SevenNet-0 (machine-learned potential) gives Cu$_4$Sc$_2$Y$_2$O$_4$TeSe$_3$ in #107 an E$_{form}$ of -1.87 eV atom⁻¹.